Computed values

Within DFT-r2SCAN, Ge (Fd-3m) with V on 1.56% of the Ge sites (6.8×10²⁰ cm⁻³) (periodic array of neutral dopants, at the undoped r2SCAN lattice, no spin-orbit coupling, conduction band edge taken at L) (remark: not checked against measurements) is found to have a mean energy of the majority-spin V d level in the valence band (above the valence band edge) of -0.62 eV, a bottom of the majority-spin V d level in the valence band (above the valence band edge) of -1.19 eV, a top of the majority-spin V d level in the valence band (above the valence band edge) of -0.47 eV, a filling of the majority-spin V d level in the valence band of 100 % and a share on V of the majority-spin V d level in the valence band of 59 %.